{"compound": "Tl2Pd5Se6", "space_group": "R-3m", "method": "r²SCAN", "V/N [Å3/atom]": 22}
{"compound": "orthorhombic LiTi₂Si₂", "space_group": "Immm, No. 71", "method": "GGA-PBE", "V/N [Å3/atom]": 15}